Simulation summary

1. Na2LiRhH6 in Fm-3m: RPA@r2SCAN (remark: doubtful: it includes the strain energy of another functional's geometry) E_f -0.38 eV atom⁻¹
2. (100)-oriented ordered Cd0.8Hg0.2O surface in C2/m, no. 12, slab thickness = 4.8 Å: DFT (PBEsol) conduction band minimum below the vacuum level 4.51 eV
3. V4SbSe8 in F-43m: DFT (PBEsol) (remark: without LO-TO splitting) highest phonon wavenumber at q = 0 (without LO–TO splitting) 338 cm^-1
4. (11-20)-oriented ordered Mg0.2Cd0.8Se0.4Te0.6 surface in R3m, no. 160, slab thickness = 8.9 Å: BEEF-vdW computed band gap 1.49 eV
5. ordered HfS0.25Se0.75Te in Pm, no. 6, Ta atom occupying a Hf lattice site (Ta(Hf)) (site 3 of 4), substituted fraction x = 1/8: r2SCAN+D3(BJ) unit cell dimension a 6.590 Å, unit cell dimension b 3.811 Å, lattice parameter c 13.12 Å, average bond length at the dopant site (6 nearest neighbors) 2.679 Å, relative change in mean atomic volume -2.063 %
6. (10-11)-oriented Ca4Ag2Ga surface in R-3m, no. 166, slab thickness = 4.4 Å: r2SCAN+D3(BJ) N(E) within ~0.2 eV of E_F 0.807 states/eV per atom
7. Ru2CoNi2Al5 in P4/mmm, no. 123, Mo atom occupying a Ru lattice site (Mo(Ru)), substituted fraction x = 1/8: GAM (remark: doubtful: it includes the strain energy of another functional's geometry) substitution energy 1.72 eV
8. (110)-oriented WAlO4 surface in C2/m, no. 12, slab thickness = 4.8 Å: r2SCAN+rVV10 conduction band minimum below the vacuum level 3.86 eV
9. ordered Cd0.25Hg0.25Zn0.5Se in Pm, no. 6: PBEsol+D3(BJ) computed band gap 0.22 eV
10. YPtAg in P2_1/m, no. 11: PET-MAD-S 1.6 (machine-learned potential) V/N 20.3 Å3/atom
11. Pt2Cu3Al4 in P2/m, Zn substituting for Cu (next to 5 Al, 2 Cu and 3 Pt), 1 in 12: hybrid DFT (HSE06) substitution energy 0.22 eV
12. ScSe2 in P-1, sheet, 3 layers: DFT-LDA (remark: doubtful) CBM effective mass 0.75 mₑ
13. CoCr2Se4 in C2/m, no. 12: PBEsol+DMFT largest long-lived d-shell local moment in the paramagnetic state 3.198 μB, maximum instantaneous local moment of a d shell 3.439 μB
14. V3Cr2W3 in Fmmm, no. 69: DFT (r2SCAN) V/N 13.8 Å3/atom
15. W3Ir2Ni in Amm2: DFT (PBEsol) V/N 14.3 Å3/atom
16. ordered Hf0.6Zr0.2Ti0.2N in R3m, no. 160: DFT (r2SCAN) unit cell dimension a 3.177 Å, lattice parameter c 38.79 Å
17. Ga6AlInAs7Sb in Cm: GW (G₀W₀@r2SCAN) computed band gap 1.11 eV
18. (010)-oriented VMo3 surface in Immm, no. 71, slab thickness = 6.5 Å: DFT (PBEsol) surface energy 3.27 J/m2
19. K2OsBr6 in C2/m, (110) surface, 17.6 Å film: hybrid DFT (HSE06) mean nearest-neighbour distance 2.688 Å, slab thickness between the outermost nuclei 15.15 Å, minimum distance between any two atoms 2.452 Å
20. ZrCd in P4/nmm, (110) surface, 4.3 Å film: v2-sregTM N(E) within ~0.2 eV of E_F 1.132 states/eV per atom
21. ordered In0.4Al0.6P0.6Sb0.4 in R3m, no. 160: DFT (r2SCAN) unit cell dimension a 4.175 Å, lattice parameter c 51.64 Å
22. La2NiAl4Ge2 in I4/mmm: hybrid DFT (HSE06) N(E) within ~0.2 eV of E_F 0.365 states/eV per atom
23. ZrNi6Al in P4/mmm, no. 123, Zn atom occupying a Ni lattice site (Zn(Ni)) (next to 4 Al and 8 Ni), substituted fraction x = 1/24: hybrid DFT (HSE06) substitution energy -0.68 eV
24. Ti5GaSi2 in I4/mcm, no. 140: optB88-vdW N(E) within ~0.4 eV of E_F 1.145 states/eV per atom
25. La2NbIr4Ge3 in P-4m2, no. 115, neutral La vacancy (V(La)), 30-atom supercell: N12 N(E) within ~0.4 eV of E_F 0.653 states/eV per atom
26. NaMgCuF6 in P312: SevenNet-l3i5 (machine-learned potential) bulk elastic modulus 40 GPa
27. (110)-oriented Ti4MoNi surface in P4/mmm, no. 123, slab thickness = 8.7 Å: WC computed band gap 0.00 eV
28. MgBeSe2 in I-42d: SevenNet-l3i5+D3(BJ) (machine-learned potential) frequency of the lowest Γ-point optical mode (negative values denote imaginary frequencies) 89.55 cm^-1
29. Sr2Bi2O2Te3 in C2/m, (010) surface, 4.2 Å film: HISS+SOC (remark: doubtful: it includes the strain energy of another functional's geometry) surface energy 0.32 J/m2
30. RbAgPtF6 in P312, O substituting for F, 5.56% O: DD-r2SCANH (remark: doubtful) computed widest band gap in the vicinity of the Fermi level 5.656 eV
31. HfVAu4 in P4/mmm, no. 123: PET-OMat-S (machine-learned potential) bulk elastic modulus 138 GPa
32. (001)-oriented HfTi2Sb surface in Cmcm, no. 63, slab thickness = 5.9 Å: DFT (r2SCAN) surface energy 1.92 J/m2